Simulation summary

## rhombohedral sodium hydrogen fluoride (R3̄m, no. 166), Cd_Na center, 1 out of 8
optB88-vdW results
calculated max. energy gap near EF: 4.667 eV
calculated E_LUMO − E_HOMO: 0.000 eV

## orthorhombic ordered Mo₀.₇₅W₀.₂₅Se₂ (Imm2, no. 44)
r2SCAN+D3(BJ)-ATM results
remark: doubtful: it includes the strain energy of another functional's geometry
ΔHf: -0.7 eV atom⁻¹

## trigonal Zr₂Hf₃SSe₉ (P3m1, no. 156), Bi_Se center (site 1 of 9), 1 out of 36
PET-OMat-S (machine-learned potential) results
remark: doubtful: it includes the strain energy of another functional's geometry
substitution energy: 2.5 eV

## trigonal BiCo₂O₆ (P3̄1m, no. 162)
GGA-PBEsol results
volume: 11 Å³ per atom

## monoclinic copper diphosphide (P2₁/c, no. 14), neutral Cu_P center (5-fold site), Cu-rich case, periodic cell with 24 atoms
r²SCAN results
remark: doubtful: it includes the strain energy of another functional's geometry
formation energy: 1.9 eV

## rhombohedral Zn₂Co₃Nb₂ (R3̄m, no. 166)
BLYP results
calculated energy gap: 0.0 eV

## monoclinic HfAg₂RbCsSe₄ (P2, no. 3), neutral Hf_Ag center (site 2 of 2), relative to the pure elements, supercell of 36 atoms
r²SCAN results
formation energy: 0.8 eV

## c-boron monoarsenide, Cd_B center, 1 out of 27
GGA-PBEsol results
calculated max. energy gap near EF: 0.643 eV
calculated E_LUMO − E_HOMO: 0.000 eV
expt.: undoped BAs (F-43m): band gap 1.8 eV (approximate value)

## orthorhombic Al₃Pt₅ (Pbam, no. 55), Ni_Al center (next to 2 Al and 10 Pt), 1 out of 12
MS1 results
remark: doubtful: it includes the strain energy of another functional's geometry
substitution energy: 2.2 eV

## Sc2Hf2Co3 (R-3m), (10-11) surface, 11.2 Å film
WC results
remark: doubtful: it includes the strain energy of another functional's geometry
surface energy γ: 2.0 J m-2

## Hf2TiGe2 (C2/m)
GGA-PBEsol results
volume: 18 Å³ per atom

## GeSi3C3Sn (P3m1)
BLYP results
average DOS within approximately ±0.4 eV of the Fermi level: 0.121 states/eV per atom